Simulation summary

| formula | space group | method | result |
|---|---|---|---|
| Zr5CoBi3 | P63/mcm | r2SCAN | n(Zr 4d) per atom summed over filled states 3.3; barycentre of the filled part of the Zr 4d band referenced to the Fermi energy -1.97 eV; n(Co 3d) per atom summed over filled states 7.8; barycentre of the filled part of the Co 3d band referenced to the Fermi energy -2.21 eV; n(Bi 6s) per atom summed over filled states 1.6; barycentre of the filled part of the Bi 6s band referenced to the Fermi energy -11.83 eV |
| Zr2NbIn | P4/mmm | r2SCAN | n(In 5p) per atom summed over filled states 2.4; barycentre of the filled part of the In 5p band referenced to the Fermi energy -2.34 eV |
| CsRb(BF4)2 | R-3m, #166 | r2SCAN | n(Cs 5p) per atom summed over filled states 6.0; mean energy of the filled cesium 5p states measured from the valence band edge -3.45 eV; n(Rb 4p) per atom summed over filled states 6.0; mean energy of the filled rubidium 4p states measured from the valence band edge -5.89 eV; n(B 2p) per atom summed over filled states 0.8; mean energy of the filled boron 2p states measured from the valence band edge -3.88 eV |
| NiIn2SnTe | P4/mmm, #123 | r²SCAN+rVV10 | n(Ni 3d) per atom summed over filled states 8.9; barycentre of the filled part of the Ni 3d band referenced to the Fermi energy -2.24 eV; n(In 5s) per atom summed over filled states 1.4; barycentre of the filled part of the In 5s band referenced to the Fermi energy -4.47 eV; n(In 5p) per atom summed over filled states 1.7; n(Sn 5s) per atom summed over filled states 1.6 |
| Pd3AuSb | C2/c, #15 | r2SCAN | n(Pd 4d) per atom summed over filled states 9.4; barycentre of the filled part of the Pd 4d band referenced to the Fermi energy -2.79 eV; n(Au 5d) per atom summed over filled states 9.7; barycentre of the filled part of the Au 5d band referenced to the Fermi energy -4.35 eV; n(Sb 5s) per atom summed over filled states 1.6; barycentre of the filled part of the Sb 5s band referenced to the Fermi energy -10.02 eV |
| Sr2PdSn6 | Amm2, #38 | r2SCAN | n(Pd 4d) per atom summed over filled states 9.4; barycentre of the filled part of the Pd 4d band referenced to the Fermi energy -3.36 eV; n(Sn 5s) per atom summed over filled states 1.5; barycentre of the filled part of the Sn 5s band referenced to the Fermi energy -7.14 eV; n(Sn 5p) per atom summed over filled states 2.8; barycentre of the filled part of the Sn 5p band referenced to the Fermi energy -2.40 eV |
| Ba14Cu2In4N7 | P2/m, #10 | r²SCAN+rVV10 | n(Ba 5p) per atom summed over filled states 5.9; barycentre of the filled part of the Ba 5p band referenced to the Fermi energy -13.49 eV; n(Cu 3d) per atom summed over filled states 9.5; barycentre of the filled part of the Cu 3d band referenced to the Fermi energy -3.01 eV; n(In 5s) per atom summed over filled states 1.4; barycentre of the filled part of the In 5s band referenced to the Fermi energy -4.99 eV |
| DyMn2O5 | Pbam, #55 | r²SCAN+U | n(Dy 5d) per atom summed over filled states 1.2; mean energy of the filled dysprosium 5d states measured from the valence band edge -3.68 eV; n(Mn 3d) per atom summed over filled states 4.8; mean energy of the filled manganese 3d states measured from the valence band edge -3.85 eV; n(O 2p) per atom summed over filled states 5.0; mean energy of the filled oxygen 2p states measured from the valence band edge -3.20 eV |
| Mg3ZnO4 | Cm, #8 | r2SCAN | n(Zn 3d) per atom summed over filled states 9.9; mean energy of the filled zinc 3d states measured from the valence band edge -3.97 eV; n(O 2p) per atom summed over filled states 5.5; mean energy of the filled oxygen 2p states measured from the valence band edge -1.85 eV |
| PuRhHg | Cmcm, #63 | r2SCAN | n(Pu 6d) per atom summed over filled states 2.5; barycentre of the filled part of the Pu 6d band referenced to the Fermi energy -2.69 eV; n(Pu 5f) per atom summed over filled states 5.3; barycentre of the filled part of the Pu 5f band referenced to the Fermi energy -1.23 eV; n(Rh 4d) per atom summed over filled states 8.3; barycentre of the filled part of the Rh 4d band referenced to the Fermi energy -2.59 eV |
| Fe2Co | Cmmm, #65 | r2SCAN | n(Fe 3d) per atom summed over filled states 6.7; barycentre of the filled part of the Fe 3d band referenced to the Fermi energy -2.72 eV; n(Co 3d) per atom summed over filled states 7.7; barycentre of the filled part of the Co 3d band referenced to the Fermi energy -2.91 eV |
| K2FeIrO6 | Fm-3m, #225 | r²SCAN+U | n(O 2p) per atom summed over filled states 4.9; barycentre of the filled part of the O 2p band referenced to the Fermi energy -2.97 eV |
| C26H16N6 | P-1, #2 | r²SCAN+rVV10 | n(C 2p) per atom summed over filled states 2.7; mean energy of the filled carbon 2p states measured from the valence band edge -4.42 eV; n(H 1s) per atom summed over filled states 0.7; mean energy of the filled hydrogen 1s states measured from the valence band edge -5.08 eV; n(N 2p) per atom summed over filled states 3.5; mean energy of the filled nitrogen 2p states measured from the valence band edge -3.13 eV |
| TaNbMnRu | P4mm, #99 | r2SCAN | n(Ta 5d) per atom summed over filled states 3.9; barycentre of the filled part of the Ta 5d band referenced to the Fermi energy -3.57 eV; n(Nb 4d) per atom summed over filled states 4.2; barycentre of the filled part of the Nb 4d band referenced to the Fermi energy -3.26 eV; n(Mn 3d) per atom summed over filled states 5.9; barycentre of the filled part of the Mn 3d band referenced to the Fermi energy -2.45 eV |
| Li3V2F8 | P21/c, #14 | r²SCAN+U | n(V 3d) per atom summed over filled states 3.1; barycentre of the filled part of the V 3d band referenced to the Fermi energy -2.27 eV; n(F 2p) per atom summed over filled states 5.7; barycentre of the filled part of the F 2p band referenced to the Fermi energy -6.25 eV |
| YbCrF5 | C2/c | r²SCAN+U | n(Yb 5d) per atom summed over filled states 0.7; barycentre of the filled part of the Yb 5d band referenced to the Fermi energy -7.35 eV; n(Yb 4f) per atom summed over filled states 13.5; barycentre of the filled part of the Yb 4f band referenced to the Fermi energy -0.97 eV; n(Cr 3d) per atom summed over filled states 4.0; barycentre of the filled part of the Cr 3d band referenced to the Fermi energy -4.01 eV |
| C5H5N5 | P21/c | r²SCAN+rVV10 | n(C 2p) per atom summed over filled states 2.7; mean energy of the filled carbon 2p states measured from the valence band edge -5.24 eV; n(H 1s) per atom summed over filled states 0.7; mean energy of the filled hydrogen 1s states measured from the valence band edge -6.89 eV; n(N 2p) per atom summed over filled states 3.3; mean energy of the filled nitrogen 2p states measured from the valence band edge -4.62 eV |
| Sr2Au3Al4Sn | P-4m2, #115 | r2SCAN | n(Sn 5p) per atom summed over filled states 3.0; barycentre of the filled part of the Sn 5p band referenced to the Fermi energy -3.56 eV |
| SnF3 | Fm-3m | r2SCAN | n(Sn 5s) per atom summed over filled states 1.2; mean energy of the filled tin 5s states measured from the valence band edge -3.85 eV; n(Sn 5p) per atom summed over filled states 0.6; mean energy of the filled tin 5p states measured from the valence band edge -5.10 eV; n(F 2p) per atom summed over filled states 5.6; mean energy of the filled fluorine 2p states measured from the valence band edge -3.89 eV |
| In5Al | I4/mcm, #140 | r2SCAN | n(In 5s) per atom summed over filled states 1.3; barycentre of the filled part of the In 5s band referenced to the Fermi energy -4.70 eV; n(In 5p) per atom summed over filled states 1.7; barycentre of the filled part of the In 5p band referenced to the Fermi energy -3.51 eV; n(Al 3p) per atom summed over filled states 2.0; barycentre of the filled part of the Al 3p band referenced to the Fermi energy -4.05 eV |
| La3Au2Sb3 | P63/mmc, #194 | r²SCAN+rVV10 | n(La 5d) per atom summed over filled states 2.1; barycentre of the filled part of the La 5d band referenced to the Fermi energy -2.80 eV; n(La 4f) per atom summed over filled states 0.2; barycentre of the filled part of the La 4f band referenced to the Fermi energy -2.18 eV; n(Au 5d) per atom summed over filled states 9.6; barycentre of the filled part of the Au 5d band referenced to the Fermi energy -5.22 eV |
| Zr6RuZn5 | Cmmm, #65 | r2SCAN | n(Zr 4d) per atom summed over filled states 3.4; barycentre of the filled part of the Zr 4d band referenced to the Fermi energy -1.98 eV; n(Ru 4d) per atom summed over filled states 7.3; barycentre of the filled part of the Ru 4d band referenced to the Fermi energy -2.75 eV; n(Zn 3d) per atom summed over filled states 9.9; barycentre of the filled part of the Zn 3d band referenced to the Fermi energy -7.41 eV |
| ZrTi2Sn | Cmcm, #63 | r2SCAN | n(Sn 5p) per atom summed over filled states 3.2; barycentre of the filled part of the Sn 5p band referenced to the Fermi energy -2.59 eV |
| Ag3PdBr6Cl2 | C2/m, #12 | r²SCAN+rVV10 | n(Cl 3p) per atom summed over filled states 5.5; barycentre of the filled part of the Cl 3p band referenced to the Fermi energy -2.42 eV |